Simulation summary

strontium lanthanum silver selenide (SrLaAgSe₃) (P2₁/m), (100) slab, 15.3-Å-thick slab | r²SCAN+SOC (remark: doubtful: it includes the strain energy of another functional's geometry) | E_surf: 0.73 J m⁻²